Simulation summary

With MP2 (PySCF), we obtain for the insertion of AlF into the H3Si–F bond a reaction energy of -115.86 kJ/mol.

With MP2 (Psi4, basis: jun-cc-pV(Q+d)Z), we obtain for Al(CH3) insertion into H3Si-PH2 a reaction energy of -148.47 kJ/mol.

Calculations on the insertion of SiH2 into ClH2Si-Cl with CCSD(T) (Psi4, basis: cc-pV(T+d)Z) yield a reaction energy of -204.16 kJ/mol.

With CCSD(T) (Psi4, basis: cc-pV(T+d)Z), we obtain for the insertion of GeH(NH2) into the H3Si–Cl bond a reaction energy of -74.29 kJ/mol.

With ωB97M-V (PySCF, basis: jun-cc-pV(Q+d)Z), we obtain for the insertion of B(OH) into H3Si-SiH2OH a reaction energy of -179.85 kJ/mol.

With CCSD(T) (PySCF, basis: cc-pV(T+d)Z), we obtain for InCl insertion into H3Si-PH2 a reaction energy of 12.68 kJ/mol.

Calculations on the insertion of CHF into H3Si-SiH2CH3 with CCSD(T) (Psi4, basis: cc-pV(T+d)Z) yield a reaction energy of -338.79 kJ/mol.

With MP2 (PySCF), we obtain for the insertion of SiH2 into H3Si-SiH2CH3 a reaction energy of -238.52 kJ/mol.